Calculated properties

## YNb3Al8 (R3m)
r²SCAN results
density of electronic states g(E) within roughly 0.4 eV on either side of the Fermi level: 0.435 states/eV per atom